Computed values

dried amorphous SiO2, with strained, exposed Si and 1.4 free OH per nm², surface Si atom (bonded to 4 O, and to O of the adsorbate; 1.5 Å below the adsorbate-free surface's top heavy atom) beside intact adsorbed acetic acid, coverage 0.69 per nm² by HSE06 ΔSCF on r2SCAN+rVV10 geometries (remark: its lab check passed, but had no case like this; one small patch, and a learned potential made the glass; the surface is metastable, as it has a lower form; at best metastable, as a reacted form is lower) => silicon 2p3/2 ionisation energy referred to the adsorbate-free surface's vacuum level after calibration against a single measured line 109.79 eV, ΔBE(Si 2p3/2) vs. the substrate peak 0.94 eV
bare (100)-oriented silicon surface with asymmetric dimers in a primitive (2×2) pattern, surface Si atom (bonded to 3 Si, and to Zr of the adsorbate; 0.2 Å below the adsorbate-free surface's top heavy atom) beside intact adsorbed ZrCp(NMe2)3, adsorbed at an areal density of 0.85/nm² by r2SCAN ΔSCF on r2SCAN+rVV10 geometries (remark: its lab check passed, but had no case like this; partly dissociated, with a bond stretched by over 18%) => silicon 2p3/2 ionisation energy referred to the adsorbate-free surface's vacuum level after calibration against a single measured line 103.67 eV, ΔBE(Si 2p3/2) vs. the substrate peak -0.58 eV, Si 2p3/2 initial-state shift vs. the substrate line -0.50 eV, final-state component of the Si 2p3/2 CLS (referenced to the substrate line) -0.08 eV